Within HSE06 on r2SCAN geometries, an O atom (bonded to 4 In; 3.72 Å from the defect) at an O vacancy holding one H (charge -1; as H on metal; the missing O was bonded to 2 In, 1 Ga and 1 Zn; nearest metals Zn at 2.0 Å, Ga at 2.1 Å, In at 2.3 Å, In at 2.5 Å and In at 3.2 Å) in a-InGaZnO (In:Ga:Zn = 3:1:1) (remark: such values missed their lab check; a learned potential made the glass; it may ionize in a larger cell; metals trap two of the electrons, and in HSE06 such forms are almost never as stable as charge +1) is found to have a nuclear quadrupole coupling constant C_Q of ¹⁷O of 4.23 MHz. Within RPBE//rev-vdW-DF2, CH$_{3}$CHCH$_{2}$* dissociation into CH$_{3}$CHCH* + H* on ScSi(010) (Sc/Si termination, c < a < b setting) is found to have a reaction barrier measured from the adsorbed reactant of 0.75 eV and an energy of the activated complex relative to the reactant in the gas phase of 0.72 eV.